{"formula": "monoclinic TiVO4", "sg": "C2/m, monoclinic", "case": "(001) surface plane, t_film = 6.2 Å", "xc": "PBEsol+DMFT", "largest screened d-shell local moment in the paramagnetic phase [Bohr magnetons]": 1.014, "highest instantaneous on-site magnetic moment of the d electrons [Bohr magnetons]": 1.650}
{"formula": "tetragonal In4NPAs2", "sg": "P-42m, tetragonal", "case": "S_As center, on 1 of 8 sublattice sites", "xc": "r²SCAN", "DOS within ~0.4 eV of EF [states/eV per atom]": 0.091}